First-principles data

cubic WZn12 [Im-3]
functional: DFT (r2SCAN)
ρ_calc: 8.152 g/cm3
avg. NN distance rNN: 2.676 Å
length of lattice vector a: 7.334 Å
mean W-site bond distance (CN = 12): 2.676 Å

PbAs [P63/mmc]
functional: r2SCAN+rVV10
ρ_calc: 8.864 g/cm3
avg. NN distance rNN: 2.983 Å
length of lattice vector a: 4.099 Å
lattice parameter c: 7.263 Å
shortest distance between lead and a neighbouring atom: 2.983 Å

orthorhombic FeCo2Rh [Pmm2]
functional: DFT (PBEsol)
remark: not the ground state
ρ_calc: 9.987 g/cm3
avg. NN distance rNN: 2.451 Å
length of lattice vector a: 2.571 Å
b-axis lattice constant: 3.485 Å
lattice parameter c: 5.134 Å
shortest distance between rhodium and a neighbouring atom: 2.531 Å

monoclinic Ag2HgSnS2Se2 [C2]
functional: DFT (r2SCAN)
ρ_calc: 5.958 g/cm3
avg. NN distance rNN: 2.516 Å
length of lattice vector a: 8.341 Å
b-axis lattice constant: 12.12 Å
lattice parameter c: 8.347 Å
interaxial angle β in the conventional cell: 90.19 °